{"compound": "PdFe3", "space_group": "#12", "method": "DFT-r2SCAN", "remark": "not the ground state; doubtful: it includes the strain energy of another functional's geometry", "enthalpy of formation [eV per atom]": 0.26}
{"compound": "Fe3Co2Ni", "space_group": "#123", "system": "under uniaxial strain of +1% in the [001] direction", "method": "DFT (LDA)", "net magnetization [μ_B/atom]": 1.96}
{"compound": "PbPd2O3", "space_group": "Cmmm", "system": "at 8 GPa", "method": "DFT-r2SCAN", "average DOS within approximately ±0.2 eV of the Fermi level [states/eV per atom]": 0.573}
{"compound": "ordered Sn0.125Si0.875", "space_group": "#6", "system": "+0.75% biaxial strain parallel to (100)", "method": "PET-OMat-S (machine-learned potential)", "lowest zone-center optical phonon frequency (negative if imaginary) [1/cm]": 62.79}
{"compound": "TiMoN2", "space_group": "#156", "method": "MACE-MPA-0 (machine-learned potential)", "atomic volume [Å^3/atom]": 9.9}
{"compound": "CsGe3P3", "space_group": "#26", "method": "DFT-PBEsol", "theoretical band gap [eV]": 0.69}
{"compound": "BaSrHfTiO6", "space_group": "P4/nmm", "system": "-1.5% biaxial strain in the (001) plane", "method": "DFT-PBE", "remark": "doubtful", "electron effective mass [m_0]": 0.68}
{"compound": "Li3Ta2NbO9", "space_group": "#164", "method": "SevenNet-l3i5 (machine-learned potential)", "lowest zone-center optical phonon frequency (negative if imaginary) [1/cm]": -195.2}
{"compound": "LuGaAl2O6", "space_group": "#12", "method": "HSE06@PBE", "theoretical E_g (direct) [eV]": 5.612}
{"compound": "Hf2TiO6", "space_group": "I4/mmm", "system": "at 8 GPa", "method": "DFT-PBEsol", "atomic volume [Å^3/atom]": 9.8}
{"compound": "Sc2GaN3", "space_group": "#164", "system": "-1.5% biaxial strain parallel to (0001)", "method": "MACE-MPA-0 (machine-learned potential)", "ΔE vs. the undeformed cell [meV per atom]": 7.632, "mean in-plane stress σ_∥ (positive = tensile) [GPa]": -7.717}
{"compound": "Hg2Zn2S3Te", "space_group": "P3m1", "method": "PET-OMat-S (machine-learned potential)", "VRH shear modulus G [GPa]": 15.62, "Hill Young's modulus E_H [GPa]": 42.33, "stiffness matrix element C11 [GPa]": 62.58, "stiffness matrix element C12 [GPa]": 34.54, "stiffness matrix element C13 [GPa]": 39.75, "stiffness matrix element C33 [GPa]": 97.19}